DFT results

c-Si, bismuth–vacancy pair, q = -1, S = 1, approx. C3v by r²SCAN on HSE06 geometries → net spin magnetization summed over all Bi sites 0.00 electrons, net spin magnetization summed over all Si sites 2.00 electrons